Simulation summary

With rev-vdW-DF2, we obtain for the band of the umbrella of CH3 bonded to N (mixed with the antisymmetric deformation of CH3 bonded to N; 2 modes per cell) at the reacting site before the step NMe2* + H* → HNMe2 (earlier: HNMe2 dissociates at a bond to H) on adsorbate-free Ru(0001) (1.0 nm² supercell) (remark: not checked against measurements) an IR intensity per cell with the field normal to the surface of 2.8 km/mol. Calculations on the band of the antisymmetric deformation of CH3 bonded to C (mixed with the scissor of CH2 bonded to C and N; 4 modes per cell) at the reacting site after the step O-H* + O-Hf(NEtMe)3* → (O)2Hf(NEtMe)2* + HNEtMe (earlier: Hf(NEtMe)4 binds at O-H and loses NEtMe as HNEtMe) on amorphous SiO<sub>2</sub> with 4.1 OH/nm² (1.5 nm² supercell) with rev-vdW-DF2 (remark: not checked against measurements; one small patch, and a learned potential made the glass; the product may have lower forms) yield an IR intensity per cell with the field normal to the surface of 4.8 km/mol. Calculations on the band of the umbrella of CH3 bonded to Si (3 modes per cell) at the reacting site after the step Si-H* + SiMe3(NMe2) → Si-SiMe3* + HNMe2 on 4H-SiC(0001) with one Si–H bond at every outermost Si atom (1.0 nm² supercell) with PBEsol (remark: not checked against measurements; the product may have lower forms; rough, from few k-points) yield an IR band intensity per simulation cell (sum over both field directions parallel to the surface) of 18 km/mol. Calculations on the band of the Hf-O stretch of OH bonded to Hf (mixed with the torsion of OH bonded to Hf; 2 modes per cell) at the reacting site before the step O-H* + HfI4 → O-HfI3* + HI on hydroxylated (-111)-oriented monoclinic HfO<sub>2</sub> surface with 2.3 × 10¹⁴ terminal and 2.3 × 10¹⁴ bridging OH per cm² (1.3 nm² supercell) with PBEsol (remark: not checked against measurements; less sure, as it couples to atoms that were held; rough, from few k-points) yield an IR band intensity per simulation cell (sum over both field directions parallel to the surface) of 90 km/mol. Calculations on the band of the umbrella of CH3 bonded to C (mixed with the wag of CH2 bonded to C and N; 4 modes per cell) at the reacting site after the step N-H* + Hf(NEtMe)4 → N-Hf(NEtMe)3* + HNEtMe on β-Si<sub>3</sub>N<sub>4</sub>(0001) (NH<sub>2</sub>: 6.0 nm⁻², NH: 6.0 nm⁻²) (1.5 nm² supercell) with PBEsol (remark: not checked against measurements; the product may have lower forms) yield an IR intensity per cell with the field normal to the surface of 14 km/mol. With rev-vdW-DF2, we obtain for the band of the antisymmetric N-H stretch of weakly hydrogen-bonded NH2 bonded to Si (one mode per cell) at the reacting site after the step N-H* + MoO2Cl2 → N-MoO2Cl* + HCl on Si(100)-(2×1), with one NH2 and one H on each dimer, and every NH2 on the same side of the row (1.2 nm² cell) (remark: not checked against measurements; the product may have lower forms) an IR intensity per cell with the field normal to the surface of 0.6 km/mol. With r2SCAN+rVV10, we obtain for the band of the C-C stretch of CH3 bonded to C (mixed with the rock of CH3 bonded to C; one mode per cell) at the reacting site after the step N-H* + Hf(NEtMe)4 → N-Hf(NEtMe)3* + HNEtMe on AlN(10-10), with one NH2 on each top Al and one H on each top N (0.9 nm² cell) (remark: not checked against measurements; noisy force constants; the product may have lower forms) an IR intensity per cell with the field normal to the surface of 0.3 km/mol. Calculations on the band of the bend of OH bonded to Ge (the lower in wavenumber of 2 such; one mode per cell) at the reacting site after the step O-H* + Hf(NEtMe)4 → O-Hf(NEtMe)3* + HNEtMe on (OH + H)/Ge(100)-(2×1) with one pair on every dimer and all pairs oriented alike along the row (1.3 nm² supercell) with r2SCAN+rVV10 (remark: not checked against measurements; this method's intensities are noisy on Si and Ge, and weak ones by twofold or more; the product may have lower forms) yield an IR intensity per cell with the field normal to the surface of 21 km/mol. Calculations on the band of the bend of CH bonded to two C and Hf (mixed with the C-C stretch of CH bonded to two C and Hf; the 4th highest in wavenumber of 8 such; 3 modes per cell) at the reacting site after the step O-H* + Hf(MeCp)2Me(OMe) → O-Hf(MeCp)2(OMe)* + CH4 on OH-terminated α-Al<sub>2</sub>O<sub>3</sub>(0001) with 15.3 bridging OH nm⁻² (1.4 nm² supercell) with PBEsol (remark: not checked against measurements; the product may have lower forms; rough, from few k-points) yield an IR band intensity per simulation cell (sum over both field directions parallel to the surface) of 63 km/mol. With rev-vdW-DF2, we obtain for the band of the symmetric Ti-O stretch of O bonded to three Ti (mixed with the motion of the slab's own bonds; the 2nd highest in wavenumber of 3 such; 11 modes per cell) on TiN(111), with a full layer of O in the places of the next N (0.9 nm² supercell) (remark: not checked against measurements; an idealized termination) an IR intensity per cell with the field normal to the surface of 0.0 km/mol. With PBEsol, we obtain for the band of the Si-O stretch of O bonded to two In and Si (one mode per cell) at the reacting site after the step O-H* + SiMe3(NMe2) → O-SiMe3* + HNMe2 on hydroxylated bixbyite In2O3(111), with 3.4 bridging OH per nm² (1.8 nm² cell) (remark: not checked against measurements; the product may have lower forms) an IR intensity per cell with the field normal to the surface of 180 km/mol.